HSE06 run on C24H22Na2O12P4 in P-1, #2, (001) slab, top layer Na, then O, from the bulk band edges finished: electron affinity = 2.33 eV
r²SCAN run on AgBiCu2F8 in I422, #97, (001) slab, top layer a half-occupied layer of Cu, then 4 F, from the bulk band edges finished: electron affinity = 5.35 eV